At the r2SCAN meta-GGA level, an isolated Mn solute atom in tetragonal Ca2Pd5Cu2In in No. 127 (remark: it replaces In) shows a solution energy E_sol at solute saturation of 0.67 eV, a relaxation volume ΔV_rel of -3.5 Å³ per solute atom and an impurity moment μ_imp of 4.4 Bohr magnetons.
At the r2SCAN meta-GGA level, an isolated Al solute atom in orthorhombic HfMoN2 in No. 62 (remark: it replaces Hf) shows a solution energy E_sol at solute saturation of 1.75 eV and a relaxation volume ΔV_rel of -1.8 Å³ per solute atom.